Formula	System	Theory	Result
second TS in the aqueous Si-Ge bond-breaking reaction between HF and the Si(SiH3)2(OH)-GeH3 cluster model of SiGe	3 further explicit waters, etchant at 1 mol/L, associative path; at this point: Si-Ge breaks	B3LYP-D4/C-PCM	Si–Ge_LG distance (LG: leaving group) 3.578 Å; magnitude of the imaginary vibrational frequency 42 cm⁻¹
third transition state in the aqueous cleavage of the Si-Ge bond of SiH(GeH3)(SiH3)-GeH3 (a cluster model of SiGe) by water	3 further explicit waters, in pure water, associative path; at this point: 2 H transfers	B3LYP-D4/C-PCM	Si–Ge_LG distance (LG: leaving group) 4.073 Å; magnitude of the imaginary vibrational frequency 1290 cm⁻¹
TS1 for Si-Ge hydrolysis of Si(GeH3)F2-GeH3 (SiGe cluster model) in water	3 further explicit waters, in pure water, associative path; at this point: Si-O forms and 2 H transfers	B3LYP-D4/C-PCM	Si–Ge_LG distance (LG: leaving group) 2.409 Å; magnitude of the imaginary vibrational frequency 501 cm⁻¹; length of the partially formed Si-O bond 1.833 Å; angle between the forming bond and the leaving-group bond 89 °
TS1 for Si-Ge hydrolysis of SiH2F-GeH3 (SiGe cluster model) in water	3 further explicit waters, in pure water, associative path; at this point: Si-O forms and 2 H transfers	B3LYP-D4/C-PCM	Si–Ge_LG distance (LG: leaving group) 2.408 Å; magnitude of the imaginary vibrational frequency 322 cm⁻¹; length of the partially formed Si-O bond 1.882 Å; angle between the forming bond and the leaving-group bond 89 °